DFT results

Within LDA on r²SCAN+rVV10 geometries, a free-standing (001) film of 6 cation layers cut from monoclinic (P21/c) Hf0.5Zr0.5O2 (Hf and Zr in alternate planes, 2×1 cell, bare, doped with 2 Nd for Hf and 1 O vacancy per 53 Å² cell, dopants in the middle layers) (remark: not checked against measurements) is found to have a Nd solution energy with hexagonal Nd2O3 as source and monoclinic HfO2 as sink of 0.310 eV per Nd.